Relaxed structures from a DFT study of Ru substituting for Co at the Σ3 (112)[1-10] symmetric tilt grain boundary in fluorite CoSi2

They can include metastable forms and reference structures, such as a clean host or a free molecule. Learned potentials proposed many of the starting structures, and made any amorphous part.

A periodic cell (Co65RuSi132), relaxed in r2SCAN with the first 27 atoms held:
198
Lattice="11.276 0 0 0 9.2068 0 0 0 24.1439" pbc="T T T"
Si 0.94 2.665 0.966
Si 4.698 2.665 0.966
Si 8.457 2.665 0.966
Co 0.94 4.941 1.145
Co 4.698 4.941 1.145
Co 8.457 4.941 1.145
Si 0.94 7.253 1.174
Si 4.698 7.253 1.174
Si 8.457 7.253 1.174
Si 0.94 2.049 22.768
Si 4.698 2.049 22.768
Si 8.457 2.049 22.768
Si 0.94 6.707 22.861
Si 4.698 6.707 22.861
Si 8.457 6.707 22.861
Co 0.94 4.336 22.952
Co 4.698 4.336 22.952
Co 8.457 4.336 22.952
Si 2.819 5.311 23.992
Si 6.578 5.311 23.992
Si 10.336 5.311 23.992
Co 2.819 7.699 24.004
Co 6.578 7.699 24.004
Co 10.336 7.699 24.004
Si 2.819 0.884 24.141
Si 6.578 0.884 24.141
Si 10.336 0.884 24.141
Co 2.818 1.855 2.001
Co 6.578 1.854 2.001
Co 10.337 1.855 2.001
Si 2.818 8.727 2.089
Si 6.577 8.726 2.089
Si 10.336 8.727 2.089
Si 2.819 4.18 2.206
Si 6.578 4.179 2.204
Si 10.337 4.18 2.206
Si 0.939 1.14 3.197
Si 4.696 1.138 3.191
Si 8.458 1.138 3.191
Co 0.938 8.061 3.244
Co 4.697 8.059 3.24
Co 8.456 8.06 3.24
Si 0.939 5.725 3.263
Si 4.698 5.724 3.263
Si 8.457 5.724 3.263
Si 2.816 2.636 4.249
Si 6.577 2.634 4.25
Si 10.338 2.636 4.249
Co 6.578 4.948 4.336
Co 2.818 4.951 4.341
Co 10.337 4.951 4.341
Si 2.818 7.261 4.339
Si 6.576 7.261 4.338
Si 10.334 7.261 4.339
Co 0.939 1.902 5.359
Co 4.693 1.897 5.351
Co 8.462 1.897 5.351
Si 0.94 4.199 5.418
Si 4.698 4.197 5.41
Si 8.457 4.197 5.411
Si 0.939 8.805 5.41
Si 4.701 8.801 5.404
Si 8.455 8.801 5.404
Si 6.577 1.13 6.43
Si 2.814 1.138 6.457
Si 10.34 1.138 6.457
Si 2.817 5.739 6.499
Si 6.577 5.735 6.492
Si 10.336 5.738 6.499
Co 2.824 8.042 6.499
Co 6.577 8.033 6.503
Co 10.33 8.042 6.5
Si 0.936 2.668 7.548
Si 4.683 2.678 7.523
Si 8.466 2.678 7.523
Co 0.939 4.978 7.591
Co 4.7 4.983 7.582
Co 8.454 4.984 7.583
Si 0.939 7.277 7.567
Si 4.697 7.279 7.593
Si 8.456 7.279 7.594
Co 2.808 1.906 8.644
Co 6.574 1.913 8.588
Co 10.342 1.906 8.644
Si 2.815 8.812 8.633
Si 6.574 8.811 8.63
Si 10.334 8.813 8.634
Si 2.822 4.205 8.656
Si 6.577 4.2 8.651
Si 10.332 4.206 8.657
Si 4.7 1.139 9.623
Si 8.45 1.141 9.623
Si 0.936 5.692 9.735
Si 4.716 5.683 9.729
Si 8.433 5.684 9.73
Si 0.937 1.144 9.756
Co 0.936 8.047 9.771
Co 4.705 8.075 9.819
Co 8.441 8.077 9.82
Si 2.813 7.214 10.676
Si 6.574 7.184 10.687
Si 10.334 7.216 10.677
Si 6.575 2.521 10.764
Si 2.834 2.56 10.811
Si 10.314 2.562 10.81
Co 2.87 4.931 10.857
Co 6.574 4.891 10.871
Co 10.278 4.933 10.857
Si 0.937 4.133 11.753
Co 4.735 1.476 11.916
Co 8.414 1.477 11.916
Si 4.713 3.887 11.92
Si 8.438 3.887 11.921
Si 0.934 8.626 11.922
Co 0.934 1.818 12.03
Si 4.693 8.313 12.062
Si 8.456 8.314 12.062
Si 2.878 6.444 12.965
Si 10.269 6.444 12.964
Si 6.573 6.526 13.013
Si 6.573 1.95 13.245
Co 2.753 4.159 13.164
Co 10.401 4.159 13.165
Co 6.576 4.268 13.222
Si 2.906 1.897 13.251
Si 10.239 1.898 13.252
Ru 0.936 7.434 13.985
Co 4.699 7.316 14.06
Co 8.448 7.316 14.059
Si 4.715 0.442 14.171
Si 8.431 0.442 14.172
Si 0.934 0.609 14.159
Si 0.939 4.988 14.3
Si 4.66 4.993 14.261
Si 8.491 4.994 14.261
Co 2.84 1.141 15.335
Co 6.573 1.141 15.317
Co 10.306 1.143 15.336
Si 2.815 3.472 15.335
Si 6.574 3.481 15.338
Si 10.334 3.472 15.336
Si 2.878 8.072 15.312
Si 6.575 8.051 15.26
Si 10.272 8.073 15.311
Si 4.702 6.556 16.323
Si 8.448 6.556 16.322
Si 0.936 1.926 16.427
Si 4.706 1.943 16.433
Si 8.441 1.944 16.433
Co 0.936 4.231 16.428
Co 4.686 4.251 16.404
Co 8.462 4.252 16.404
Si 0.937 6.555 16.354
Co 2.829 7.301 17.446
Co 6.575 7.315 17.42
Co 10.321 7.302 17.445
Si 2.821 0.404 17.501
Si 6.576 0.413 17.493
Si 10.331 0.405 17.501
Si 2.813 5.005 17.496
Si 6.574 5.006 17.485
Si 10.335 5.005 17.496
Si 0.937 8.075 18.515
Si 4.702 8.083 18.523
Si 8.448 8.084 18.523
Co 0.937 1.17 18.598
Co 4.699 1.179 18.598
Co 8.451 1.18 18.598
Si 0.938 3.47 18.591
Si 4.698 3.482 18.574
Si 8.455 3.482 18.574
Si 2.821 6.536 19.614
Si 6.578 6.543 19.599
Si 10.334 6.537 19.614
Si 2.817 1.942 19.684
Si 6.575 1.948 19.684
Si 10.333 1.943 19.684
Co 2.819 4.232 19.677
Co 6.576 4.239 19.67
Co 10.334 4.232 19.677
Si 0.941 0.417 20.734
Si 4.699 0.419 20.733
Si 8.457 0.419 20.733
Si 0.938 5.022 20.738
Si 4.699 5.024 20.737
Si 8.454 5.024 20.737
Co 0.941 7.315 20.687
Co 4.702 7.317 20.69
Co 8.455 7.317 20.69
Si 2.821 8.094 21.717
Si 6.579 8.095 21.719
Si 10.337 8.094 21.716
Si 2.82 3.565 21.838
Si 6.578 3.567 21.834
Si 10.336 3.565 21.838
Co 2.819 1.167 21.912
Co 6.578 1.169 21.913
Co 10.337 1.167 21.912

A periodic cell (Co65RuSi132), relaxed in r2SCAN with the first 27 atoms held:
198
Lattice="11.276 0 0 0 9.2068 0 0 0 24.1439" pbc="T T T"
Si 0.94 2.665 0.966
Si 4.698 2.665 0.966
Si 8.457 2.665 0.966
Co 0.94 4.941 1.145
Co 4.698 4.941 1.145
Co 8.457 4.941 1.145
Si 0.94 7.253 1.174
Si 4.698 7.253 1.174
Si 8.457 7.253 1.174
Si 0.94 2.049 22.768
Si 4.698 2.049 22.768
Si 8.457 2.049 22.768
Si 0.94 6.707 22.861
Si 4.698 6.707 22.861
Si 8.457 6.707 22.861
Co 0.94 4.336 22.952
Co 4.698 4.336 22.952
Co 8.457 4.336 22.952
Si 2.819 5.311 23.992
Si 6.578 5.311 23.992
Si 10.336 5.311 23.992
Co 2.819 7.699 24.004
Co 6.578 7.699 24.004
Co 10.336 7.699 24.004
Si 2.819 0.884 24.141
Si 6.578 0.884 24.141
Si 10.336 0.884 24.141
Co 2.819 1.847 1.999
Co 6.578 1.847 1.998
Co 10.336 1.847 1.998
Si 2.818 8.719 2.09
Si 6.577 8.719 2.091
Si 10.335 8.718 2.091
Si 2.819 4.167 2.202
Si 6.578 4.168 2.203
Si 10.337 4.168 2.203
Si 0.939 1.121 3.185
Si 4.698 1.121 3.185
Si 8.456 1.121 3.185
Co 0.939 8.044 3.241
Co 4.697 8.044 3.242
Co 8.456 8.043 3.241
Si 0.939 5.706 3.266
Si 4.698 5.706 3.266
Si 8.457 5.706 3.266
Si 6.577 2.609 4.25
Si 10.336 2.608 4.25
Si 2.819 2.608 4.25
Co 2.819 4.923 4.339
Co 6.577 4.923 4.339
Co 10.337 4.923 4.339
Si 2.818 7.232 4.333
Si 6.577 7.232 4.333
Si 10.335 7.232 4.333
Co 0.939 1.857 5.348
Co 4.699 1.857 5.349
Co 8.457 1.858 5.348
Si 0.94 4.156 5.41
Si 4.699 4.156 5.409
Si 8.457 4.156 5.408
Si 0.939 8.761 5.412
Si 4.699 8.761 5.412
Si 8.457 8.761 5.41
Si 2.819 1.085 6.438
Si 6.578 1.085 6.438
Si 10.335 1.085 6.438
Si 2.818 5.686 6.503
Si 6.576 5.686 6.502
Si 10.336 5.686 6.502
Co 2.819 7.988 6.498
Co 6.578 7.988 6.499
Co 10.335 7.987 6.499
Si 0.937 2.614 7.53
Si 4.695 2.614 7.53
Si 8.454 2.615 7.529
Co 0.939 4.918 7.589
Co 4.697 4.919 7.589
Co 8.456 4.92 7.586
Si 0.938 7.213 7.577
Si 4.698 7.213 7.577
Si 8.456 7.216 7.581
Co 2.816 1.84 8.616
Co 6.576 1.84 8.615
Co 10.333 1.839 8.615
Si 2.816 8.742 8.634
Si 6.575 8.742 8.635
Si 10.332 8.742 8.635
Si 2.818 4.132 8.657
Si 6.578 4.133 8.653
Si 10.335 4.133 8.653
Si 0.937 1.056 9.654
Si 4.697 1.057 9.654
Si 8.455 1.061 9.655
Si 0.935 5.587 9.749
Si 4.696 5.588 9.748
Si 8.454 5.593 9.743
Co 0.933 7.974 9.789
Co 4.696 7.975 9.789
Co 8.453 7.985 9.797
Si 2.815 7.115 10.652
Si 6.578 7.115 10.659
Si 10.328 7.115 10.659
Si 2.816 2.452 10.794
Si 6.577 2.455 10.786
Si 10.332 2.455 10.786
Co 2.815 4.827 10.873
Co 6.578 4.83 10.866
Co 10.328 4.829 10.866
Co 0.936 1.483 11.938
Co 4.698 1.483 11.938
Co 8.456 1.486 11.949
Si 0.928 3.86 11.895
Si 4.704 3.86 11.895
Si 8.455 3.869 11.892
Si 0.934 8.285 12.006
Si 4.699 8.284 12.005
Si 8.454 8.306 12.029
Si 2.814 6.443 12.961
Si 6.599 6.478 12.985
Si 10.307 6.479 12.985
Co 2.816 4.172 13.203
Co 6.582 4.21 13.204
Co 10.328 4.211 13.205
Si 2.817 1.88 13.264
Si 6.579 1.917 13.251
Si 10.33 1.919 13.251
Co 0.91 7.27 13.993
Co 4.719 7.269 13.992
Co 8.453 7.321 14.035
Si 0.874 0.405 14.09
Si 4.757 0.404 14.088
Si 8.454 0.443 14.162
Si 0.934 4.968 14.26
Si 4.7 4.967 14.259
Si 8.454 5 14.267
Si 2.816 7.825 15.094
Si 6.576 8.029 15.218
Si 10.332 8.029 15.218
Co 6.573 1.113 15.328
Co 10.334 1.113 15.328
Si 2.817 3.458 15.345
Si 6.575 3.465 15.336
Si 10.333 3.465 15.336
Ru 2.817 0.932 15.454
Si 0.92 6.564 16.295
Si 4.713 6.565 16.294
Si 8.454 6.566 16.304
Si 8.454 1.935 16.425
Co 8.454 4.248 16.41
Co 0.939 4.269 16.415
Co 4.694 4.27 16.415
Si 0.873 1.982 16.486
Si 4.76 1.983 16.486
Co 2.817 7.44 17.327
Co 6.575 7.334 17.399
Co 10.334 7.334 17.399
Si 6.581 0.43 17.519
Si 10.329 0.431 17.519
Si 6.581 5.024 17.49
Si 10.328 5.024 17.49
Si 2.816 5.074 17.473
Si 2.817 0.474 17.754
Si 0.916 8.106 18.518
Si 4.718 8.106 18.517
Si 8.455 8.095 18.509
Co 8.455 1.195 18.605
Si 0.935 3.514 18.587
Si 4.701 3.515 18.587
Si 8.456 3.497 18.58
Co 0.903 1.219 18.66
Co 4.73 1.219 18.659
Si 2.819 6.596 19.552
Si 6.58 6.564 19.589
Si 10.335 6.564 19.59
Si 2.817 2.005 19.729
Si 6.601 1.975 19.712
Si 10.308 1.975 19.712
Co 2.818 4.295 19.66
Co 6.58 4.264 19.677
Co 10.332 4.264 19.677
Si 8.458 0.424 20.737
Si 0.935 5.044 20.742
Si 4.701 5.044 20.742
Si 8.456 5.041 20.744
Co 0.945 7.326 20.675
Co 4.696 7.326 20.674
Co 8.458 7.328 20.681
Si 0.932 0.425 20.763
Si 4.708 0.425 20.762
Si 2.82 8.098 21.715
Si 6.577 8.096 21.717
Si 10.339 8.096 21.717
Si 2.819 3.591 21.833
Si 6.579 3.575 21.838
Si 10.336 3.575 21.838
Co 2.819 1.174 21.917
Co 6.583 1.17 21.923
Co 10.332 1.17 21.923

A periodic cell (Co65RuSi132), relaxed in r2SCAN with the first 27 atoms held:
198
Lattice="11.276 0 0 0 9.2068 0 0 0 24.1439" pbc="T T T"
Si 0.94 2.665 0.966
Si 4.698 2.665 0.966
Si 8.457 2.665 0.966
Co 0.94 4.941 1.145
Co 4.698 4.941 1.145
Co 8.457 4.941 1.145
Si 0.94 7.253 1.174
Si 4.698 7.253 1.174
Si 8.457 7.253 1.174
Si 0.94 2.049 22.768
Si 4.698 2.049 22.768
Si 8.457 2.049 22.768
Si 0.94 6.707 22.861
Si 4.698 6.707 22.861
Si 8.457 6.707 22.861
Co 0.94 4.336 22.952
Co 4.698 4.336 22.952
Co 8.457 4.336 22.952
Si 2.819 5.311 23.992
Si 6.578 5.311 23.992
Si 10.336 5.311 23.992
Co 2.819 7.699 24.004
Co 6.578 7.699 24.004
Co 10.336 7.699 24.004
Si 2.819 0.884 24.141
Si 6.578 0.884 24.141
Si 10.336 0.884 24.141
Co 2.819 1.85 1.999
Co 6.579 1.853 1.998
Co 10.335 1.853 1.998
Si 2.818 8.723 2.091
Si 6.577 8.724 2.09
Si 10.335 8.724 2.09
Si 2.819 4.175 2.205
Si 6.578 4.178 2.205
Si 10.337 4.178 2.205
Si 0.936 1.131 3.186
Si 4.7 1.131 3.186
Si 8.456 1.135 3.191
Co 0.936 8.053 3.243
Co 4.698 8.053 3.243
Co 8.456 8.058 3.244
Si 0.94 5.717 3.264
Si 4.696 5.718 3.264
Si 8.456 5.721 3.264
Si 2.819 2.624 4.248
Si 6.582 2.629 4.245
Si 10.332 2.629 4.245
Co 2.818 4.936 4.343
Co 6.577 4.946 4.341
Co 10.335 4.945 4.341
Si 2.817 7.247 4.334
Si 6.577 7.256 4.344
Si 10.332 7.255 4.344
Co 0.931 1.885 5.34
Co 4.707 1.885 5.34
Co 8.457 1.889 5.353
Si 0.936 4.187 5.416
Si 4.701 4.187 5.416
Si 8.457 4.19 5.417
Si 0.938 8.785 5.412
Si 4.702 8.785 5.412
Si 8.457 8.791 5.412
Si 2.819 1.095 6.393
Si 10.332 1.121 6.45
Si 6.58 1.121 6.45
Si 2.818 5.712 6.503
Si 6.586 5.727 6.5
Si 10.328 5.727 6.5
Co 2.819 8.005 6.497
Co 6.583 8.028 6.513
Co 10.33 8.028 6.512
Si 0.871 2.676 7.503
Si 4.762 2.676 7.503
Si 8.455 2.659 7.529
Co 0.923 4.973 7.593
Co 4.715 4.974 7.593
Co 8.457 4.966 7.595
Si 0.932 7.257 7.591
Si 4.704 7.258 7.591
Si 8.456 7.26 7.607
Co 6.593 1.879 8.633
Co 10.318 1.879 8.632
Ru 2.817 1.881 8.692
Si 6.585 4.177 8.668
Si 10.328 4.176 8.668
Si 2.819 4.276 8.672
Si 2.817 8.689 8.659
Si 6.577 8.774 8.657
Si 10.332 8.774 8.657
Si 8.456 1.107 9.659
Si 0.855 1.059 9.765
Si 4.781 1.059 9.766
Si 0.921 5.635 9.766
Si 4.714 5.635 9.766
Si 8.455 5.646 9.752
Co 0.92 7.987 9.824
Co 4.711 7.987 9.824
Co 8.454 8.039 9.844
Si 2.816 7.182 10.713
Si 6.583 7.153 10.709
Si 10.324 7.153 10.709
Si 6.59 2.503 10.812
Si 10.322 2.503 10.812
Co 2.817 4.92 10.89
Co 6.602 4.867 10.882
Co 10.307 4.866 10.881
Si 2.818 2.546 10.958
Si 0.912 3.971 11.886
Si 4.722 3.971 11.885
Co 8.457 1.48 11.95
Co 0.903 1.57 12.03
Co 4.734 1.572 12.031
Si 8.456 3.877 11.956
Si 0.934 8.384 12.048
Si 4.701 8.385 12.048
Si 8.455 8.312 12.08
Si 2.816 6.525 13.045
Si 6.576 6.54 13.049
Si 10.331 6.542 13.05
Co 2.818 4.214 13.187
Co 6.564 4.262 13.231
Co 10.347 4.264 13.232
Si 2.818 1.907 13.307
Si 6.622 1.954 13.283
Si 10.291 1.956 13.283
Co 8.453 7.347 14.086
Co 0.938 7.361 14.062
Co 4.694 7.361 14.061
Si 0.926 0.476 14.199
Si 4.709 0.476 14.199
Si 8.456 0.467 14.187
Si 0.955 5.034 14.279
Si 4.681 5.034 14.279
Si 8.455 5.028 14.289
Co 6.585 1.153 15.346
Co 10.326 1.153 15.345
Si 2.817 3.48 15.34
Si 2.817 8.065 15.262
Si 6.572 8.072 15.267
Si 10.337 8.072 15.267
Co 2.817 1.135 15.359
Si 6.576 3.492 15.355
Si 10.334 3.492 15.355
Si 0.937 6.582 16.321
Si 4.697 6.582 16.321
Si 8.455 6.579 16.334
Si 0.936 1.954 16.437
Si 4.699 1.954 16.437
Si 8.455 1.959 16.442
Co 0.945 4.267 16.416
Co 4.69 4.267 16.416
Co 8.455 4.268 16.428
Co 2.817 7.319 17.424
Co 6.574 7.324 17.428
Co 10.337 7.324 17.428
Si 2.818 0.416 17.515
Si 6.577 0.42 17.509
Si 10.335 0.42 17.508
Si 2.817 5.021 17.499
Si 6.571 5.022 17.497
Si 10.339 5.022 17.497
Si 0.94 8.091 18.52
Si 4.695 8.091 18.52
Si 8.455 8.091 18.52
Co 0.937 1.188 18.604
Co 4.698 1.188 18.604
Co 8.455 1.188 18.605
Si 0.939 3.49 18.582
Si 4.697 3.49 18.582
Si 8.456 3.49 18.588
Si 6.577 6.55 19.604
Si 2.819 6.55 19.603
Si 10.337 6.55 19.604
Si 2.817 1.954 19.688
Si 6.576 1.954 19.689
Si 10.335 1.954 19.689
Co 2.818 4.245 19.676
Co 6.575 4.245 19.677
Co 10.337 4.245 19.677
Si 0.94 0.424 20.736
Si 4.699 0.424 20.736
Si 8.458 0.423 20.737
Si 0.94 5.031 20.74
Si 4.697 5.031 20.74
Si 8.456 5.031 20.739
Co 0.941 7.323 20.688
Co 4.699 7.323 20.688
Co 8.458 7.322 20.688
Si 2.821 8.097 21.718
Si 6.579 8.097 21.717
Si 10.338 8.097 21.717
Si 2.819 3.57 21.837
Si 6.578 3.57 21.837
Si 10.337 3.57 21.837
Co 2.819 1.171 21.913
Co 6.578 1.17 21.914
Co 10.337 1.17 21.914

A slab (Co65RuSi132), relaxed in r2SCAN with the first 27 atoms held:
198
Lattice="11.276 0 0 0 9.2068 0 0 0 36.63" pbc="T T F"
Si 0.942 2.056 15.955
Si 4.701 2.056 15.955
Si 8.459 2.056 15.955
Co 0.942 4.343 16.138
Co 4.701 4.343 16.138
Co 8.459 4.343 16.138
Si 0.942 6.712 16.061
Si 4.701 6.712 16.061
Si 8.459 6.712 16.061
Si 2.821 5.323 17.182
Si 6.58 5.323 17.182
Si 10.339 5.323 17.182
Co 2.821 7.716 17.198
Co 6.58 7.716 17.198
Co 10.339 7.716 17.198
Si 2.821 0.9 17.333
Si 6.58 0.9 17.333
Si 10.339 0.9 17.333
Si 0.942 2.677 18.299
Si 4.701 2.677 18.299
Si 8.459 2.677 18.299
Co 0.942 4.953 18.475
Co 4.701 4.953 18.475
Co 8.459 4.953 18.475
Si 0.942 7.269 18.515
Si 4.701 7.269 18.515
Si 8.459 7.269 18.515
Co 10.28 4.24 6.431
Co 6.55 4.226 6.477
Si 6.6 6.472 6.535
Si 10.28 6.46 6.498
Si 2.865 6.579 6.499
Si 0.952 0.31 7.342
Co 0.946 7.273 7.323
Ru 0.938 2.714 7.413
Si 4.705 5.027 7.44
Si 8.43 5.008 7.439
Si 0.924 5.064 7.354
Co 4.71 7.303 7.413
Co 8.461 7.32 7.435
Si 4.713 0.36 7.537
Si 8.447 0.37 7.547
Co 2.822 1.178 8.476
Co 6.581 1.222 8.477
Co 10.347 1.198 8.461
Si 2.911 3.457 8.463
Si 10.242 3.491 8.533
Si 2.809 8.107 8.491
Si 6.577 8.117 8.501
Si 10.363 8.11 8.472
Si 6.586 3.468 8.566
Co 0.957 4.238 9.547
Si 0.944 6.545 9.539
Si 4.692 1.935 9.604
Si 8.467 1.939 9.606
Co 4.678 4.258 9.587
Co 8.449 4.263 9.63
Si 4.697 6.559 9.577
Si 8.463 6.559 9.583
Si 0.967 1.917 9.68
Si 10.331 0.427 10.637
Co 2.808 7.319 10.643
Co 10.36 7.322 10.629
Si 2.835 0.422 10.652
Si 6.582 0.438 10.65
Si 2.797 5.016 10.671
Si 6.559 5.024 10.676
Si 10.368 5.017 10.662
Co 6.576 7.326 10.652
Si 0.946 3.504 11.749
Si 0.944 8.096 11.726
Si 4.694 8.098 11.723
Si 8.469 8.095 11.714
Co 0.94 1.179 11.78
Co 4.702 1.185 11.774
Co 8.466 1.182 11.773
Si 4.699 3.486 11.761
Si 8.457 3.479 11.78
Co 10.346 4.247 12.848
Si 2.82 6.55 12.811
Si 6.579 6.548 12.817
Si 10.337 6.552 12.804
Si 2.823 1.948 12.867
Si 6.582 1.945 12.863
Si 10.339 1.949 12.868
Co 2.82 4.245 12.852
Co 6.575 4.244 12.855
Si 0.941 0.431 13.925
Si 4.701 0.433 13.918
Si 8.459 0.43 13.917
Si 0.945 5.036 13.924
Si 4.698 5.033 13.922
Si 8.462 5.031 13.92
Co 0.94 7.327 13.889
Co 4.7 7.326 13.889
Co 8.46 7.324 13.886
Si 2.822 8.105 14.909
Si 6.581 8.107 14.909
Si 10.337 8.106 14.91
Si 2.821 3.574 15.021
Si 6.58 3.574 15.022
Si 10.339 3.576 15.019
Co 2.821 1.178 15.1
Co 6.581 1.179 15.1
Co 10.338 1.18 15.1
Co 2.821 1.868 19.336
Co 6.58 1.869 19.337
Co 10.339 1.868 19.336
Si 2.822 8.74 19.431
Si 6.58 8.74 19.43
Si 10.339 8.74 19.431
Si 2.821 4.191 19.542
Si 6.58 4.191 19.542
Si 10.338 4.191 19.541
Si 0.942 1.146 20.529
Si 4.701 1.146 20.529
Si 8.459 1.146 20.529
Si 0.942 5.733 20.593
Si 4.701 5.733 20.593
Si 8.46 5.733 20.593
Co 0.942 8.069 20.587
Co 4.7 8.069 20.587
Co 8.459 8.069 20.587
Si 2.822 2.644 21.592
Si 6.581 2.644 21.592
Si 10.339 2.644 21.592
Co 2.821 4.963 21.675
Co 6.58 4.963 21.676
Co 10.338 4.963 21.675
Si 2.821 7.268 21.681
Si 6.58 7.268 21.681
Si 10.338 7.268 21.681
Co 0.942 1.899 22.688
Co 4.701 1.899 22.688
Co 8.46 1.899 22.688
Si 0.941 4.192 22.744
Si 4.699 4.192 22.744
Si 8.458 4.192 22.744
Si 0.942 8.808 22.757
Si 4.701 8.808 22.756
Si 8.46 8.808 22.757
Si 2.82 1.141 23.799
Si 6.579 1.141 23.799
Si 10.338 1.141 23.799
Si 2.824 5.732 23.842
Si 6.582 5.732 23.842
Si 10.341 5.732 23.842
Co 2.821 8.043 23.846
Co 6.58 8.042 23.846
Co 10.338 8.042 23.846
Si 0.944 2.655 24.879
Si 4.702 2.655 24.879
Si 8.461 2.654 24.879
Co 0.945 4.949 24.911
Co 4.703 4.949 24.911
Co 8.462 4.949 24.911
Si 0.942 7.251 24.913
Si 4.7 7.251 24.913
Si 8.459 7.251 24.913
Co 2.823 1.885 25.983
Co 6.582 1.885 25.983
Co 10.34 1.885 25.983
Si 2.823 4.194 26.006
Si 6.582 4.194 26.006
Si 10.34 4.194 26.006
Si 2.821 8.788 26.012
Si 6.58 8.788 26.012
Si 10.339 8.788 26.012
Si 0.943 1.135 27.055
Si 4.701 1.135 27.055
Si 8.46 1.135 27.055
Si 0.946 5.712 27.058
Si 4.705 5.712 27.058
Si 8.463 5.712 27.058
Co 0.94 8.013 27.099
Co 4.699 8.013 27.099
Co 8.457 8.013 27.098
Si 2.825 2.677 28.142
Si 6.584 2.677 28.142
Si 10.343 2.677 28.142
Co 2.825 4.983 28.183
Co 6.584 4.983 28.183
Co 10.343 4.983 28.183
Si 2.819 7.225 28.188
Si 6.578 7.225 28.188
Si 10.336 7.225 28.188
Si 0.946 4.134 29.139
Si 4.704 4.134 29.139
Si 8.463 4.134 29.139
Si 0.949 8.847 29.145
Si 4.708 8.847 29.145
Si 8.467 8.847 29.145
Co 0.947 1.867 29.246
Co 4.706 1.867 29.246
Co 8.464 1.867 29.246
Si 2.827 1.102 30.135
Si 6.586 1.102 30.135
Si 10.344 1.102 30.135
